{"formula": "KSr₄", "sg": "R3̄m", "xc": "r2SCAN+SOC", "E_form [eV per atom]": 0.09}
{"formula": "Mg₂BN₂I", "sg": "C2/c", "xc": "PBEsol", "E_form [eV per atom]": -1.05}
{"formula": "Ag₅Sn", "sg": "R32", "xc": "WC", "electronic DOS in a window of about ±0.4 eV centered on the Fermi energy [states/eV per atom]": 0.277}
{"formula": "Pb3Sn2Se4Te", "sg": "R3m", "case": "+6.75% shear strain between [0001] and [1-100]", "xc": "r²SCAN", "remark": "without LO-TO splitting", "maximum zone-center phonon frequency (no LO-TO splitting) [cm^-1]": 164}
{"formula": "aluminum orthotantalate", "sg": "C2/m", "xc": "HSE06", "E_form [eV per atom]": -3.06}
{"formula": "Mg₄ZnSSeTe₃", "sg": "Cm", "xc": "WC", "E_form [eV per atom]": -0.88}
{"formula": "lithium zinc phosphide", "sg": "P6₃mc", "xc": "PET-OMAD-S (machine-learned potential)", "bulk modulus B0 [GPa]": 69}
{"formula": "KNaAsH", "sg": "P3m1", "xc": "LDA", "V/N [A^3/atom]": 22.3}
{"formula": "RbKAuAs", "sg": "P2₁/m", "case": "cell parameters taken from RbKAgAs", "xc": "HSE06", "calculated lowest direct bandgap [eV]": 1.605}
{"formula": "GaBiSe2", "sg": "C2/m", "xc": "PBEsol", "highest Gamma-point phonon wavenumber of the calculated cell [cm^-1]": 134.7}
{"formula": "MgHgS₂", "sg": "P4̄m2", "case": "[100] axis strained uniaxially by -3%", "xc": "TASK", "calculated lowest direct bandgap [eV]": 2.304}
{"formula": "potassium calcium bromide", "sg": "Cmcm", "xc": "PET-OMat-S+D3(BJ) (machine-learned potential)", "E_form [eV per atom]": -2.24}
{"formula": "Cd₂SrWO₆", "sg": "C2/m", "xc": "HSE06", "remark": "without LO-TO splitting", "maximum zone-center phonon frequency (no LO-TO splitting) [cm^-1]": 825}
{"formula": "AuAg₃", "sg": "I4/mmm", "case": "-3% (001) biaxial strain", "xc": "r²SCAN", "out-of-plane strain ε⊥ for the (001) orientation [%]": 4.418}
{"formula": "Sc₃GaAl₂N₆", "sg": "P3m1", "xc": "r2SCAN+SOC", "V/N [A^3/atom]": 12.5}
{"formula": "Cs₂Al₂P₂S", "sg": "C2/m", "xc": "PBEsol", "polycrystalline transverse sound velocity [km s⁻¹]": 2.375, "Debye temperature derived from elastic moduli [K]": 260.5}